- TiNbCo$_{2}$Cu (P4$_{2}$/mnm): PBEsol bulk modulus B 193 GPa